DFT results

We ran r2SCAN on CaCu5-type SrCu5 in P6/mmm and found that its absorption cross section per unit volume of a small sphere in water from 400 to 700 nm is 28 μm²/μm³ and its absorption cross section per unit volume of a small sphere in water from 700 to 1350 nm is 3.6 μm²/μm³.